Simulation summary

solid Pd(C11H5F6N2)(acac) (C11H5F6N2 has SMILES FC(F)(F)c1cc(C(F)(F)F)c(-c2ccccn2)[n-]1), molecular crystal, space group P-1, 2 formula units per primitive cell
functional: rev-vdW-DF2
mean Pd-O bond length: 1.988 Å
mean Pd-N bond length: 2.015 Å
shortest intermolecular C-H contact: 2.56 Å
shortest intermolecular F-H contact: 2.44 Å
shortest intermolecular C-C contact: 3.42 Å
shortest intermolecular Pd-Pd contact: 3.53 Å